Computed values

[LDA] Ni2STe (R3m, #160), -3.6% (0001) biaxial strain: atomic volume = 15.9 Å³/atom